First-principles data

Formula	Space group	System	Theory	Remark	Result
monoclinic Pb5Sn2S5Se2	Cm	neutral S vacancy (site 5 of 5), 42-atom cell	HSE06	-	mean radial displacement of the defect's first coordination shell (positive outward) -0.102 angstrom; largest displacement of a host atom 0.346 angstrom
β′-Mg9Si5	-	-	rMS-RPBEl	-	enthalpy of formation -0.1 eV atom⁻¹
merenskyite (PdTe2)	-	Cd at the Pd position, 16.7% Cd	HSEsol	-	average DOS within approximately ±0.4 eV of the Fermi level 0.366 states/eV per atom
tetragonal Ru2CoCu2Al5	P4mm	-	mBEEF	-	average DOS within approximately ±0.4 eV of the Fermi level 0.374 states/eV per atom; spin polarization near the Fermi level -0.07 %; maximum site-projected spin moment 0.684 μ_B
orthorhombic FeB4	Pnnm	C at the B position (6-fold site), 1 in 32	PBEsol	-	average DOS within approximately ±0.4 eV of the Fermi level 0.309 states/eV per atom
AgZn2GaSe4	I-42m	Sn substituting for Ga, 1 in 4	r2SCAN	-	computed largest spacing between adjacent energy levels near the Fermi level 0.873 eV; computed gap between the highest occupied and lowest unoccupied levels 0.000 eV
monoclinic Ti3Rh6Fe2Co	C2/m	-	PET-OMat-S (machine-learned potential)	-	incompressibility 152 GPa
1T''-NbTe2	-	Au at the Nb position (site 2 of 2), 1 in 9	r2SCAN	-	substitutional energy 2.0 eV
MnFe2Ni3	P4/nmm	(100) surface, 7.0 Å film	HSE06	doubtful: it includes the strain energy of another functional's geometry	γ_surf 1.5 J/m2
monoclinic Hf2ZrS4Se2	C2	2D sheet, 1 layer	HSEsol	-	electron affinity χ 5.0 eV
monoclinic SnGe8C	Cm	Al at the Ge position (site 4 of 8), 1 in 24	HISS	-	average DOS within approximately ±0.4 eV of the Fermi level 0.082 states/eV per atom
monoclinic ordered CdSe0.4Te0.6	Cm	Sb at the Se position, 1 in 6	LDA	doubtful: it includes the strain energy of another functional's geometry	substitutional energy 1.8 eV
WMoRu3Co3	P-6m2	Rh substituting for Ru, 1 in 9	HSE06	-	average DOS within approximately ±0.4 eV of the Fermi level 0.403 states/eV per atom
tetragonal ordered Ba0.25Ca0.75Se	P4/mmm	-	PBEsol	-	min. optical phonon freq. at Γ (imag. as negative) 45.59 cm^-1
monoclinic CaCu4In8	C2/m	neutral Cu-on-In antisite (10-fold site), 26-atom cell, from the pure elements	r²SCAN+SOC	doubtful: it includes the strain energy of another functional's geometry	E_form -0.4 eV
La2Au	Pnma	Cu substituting for Au, 1 in 8	HSE06	-	average DOS within approximately ±0.4 eV of the Fermi level 0.740 states/eV per atom
monoclinic ordered MoS1.5Te0.5	C2/m	2D sheet, 1 layer	rVV10	doubtful	electron affinity χ 3.8 eV
orthorhombic ordered W0.5Mo0.5S2	Cmm2	2D sheet, 1 layer	HSEsol	-	electron affinity χ 4.1 eV
tetragonal Y5PdCu4	P4/mmm	-	PET-OMat-S (machine-learned potential)	-	cell volume per atom 21 Å3/atom
monoclinic CaIn2TeS3	C2	-	PBEsol	doubtful: the cell and its end members may not have kept one structure	energy of mixing ΔE_mix (reference states: CaIn2Te4 and CaIn2S4, both in space group I422) 29.29 meV atom⁻¹
Zr2Rh3Si	R-3m	-	HISS	-	average DOS within approximately ±0.4 eV of the Fermi level 0.392 states/eV per atom
tetragonal Ta4RhGa	I422	-	r²SCAN+rVV10	-	cell volume per atom 17 Å3/atom
hexagonal Sr3MnN3	P6_3/m	(0001) surface plane, 10.4 Å film	PBEsol	-	γ_surf 0.6 J/m2
orthorhombic Zr2Al	Cmcm	-	AM05	-	average DOS within approximately ±0.4 eV of the Fermi level 0.964 states/eV per atom